DFT results

TiGeVO6 (space group P42nm) by r2SCAN+U with the gap of HSE06, with independent particles → film's extinction coefficient k at 193 nm 1.21, film's refractive index n at 193 nm 2.19
FePt2ScO6 (space group Cccm) by r2SCAN+U → volume 11 Å³/atom
MnNi7 (space group Fm-3m), (110) facet by r²SCAN → surface energy 2.4 J/m2
CuCo3O7 (space group P-1), gap: HSE06, wavelength: 365, period: 100, width: 30, height: 150 by Meep, on r2SCAN → wire-grid extinction ratio at 365 nm 23.1 dB, wire-grid transmittance at 365 nm 66 %
RhH3 (space group P-3m1) by r2SCAN+rVV10 → density 6.33 g/cm³, cohesive energy 3.12 eV/atom, states at Fermi level 0.163 per eV per atom
Mn5Sc2S8 (space group I4/mmm) by r²SCAN (remark: the magnetic order is undecided) → largest atomic moment 4.28 μB, magnetisation 0.21 T, lead of parallel spins over the best other order -83 meV per magnetic atom
Nd(NO3)(OH)2 (space group P-1) by HSE (remark: 4f levels left out) → theoretical least direct gap 5.55 eV
tetragonal scheelite BiVO4 by HSE → theoretical band gap 3.2 eV
LuTi2B4C (space group R-3m), (0001) facet by r²SCAN → work function 3.4 eV
GaGeSe (space group P3m1), (0001) facet by r2SCAN+D4 → surface energy 0.1 J/m2
hexagonal TaSi2, (10-11) facet by r²SCAN → work function 4.7 eV; vs experimental value: TaSi2 (P6222): work function = 4.71 eV (298 K)
NaAl4W3Re4O27 (space group Pmc21), wavelength: 633, thickness: 10 by r2SCAN, from the optical spectrum → plasma energy of the free electrons 2.95 eV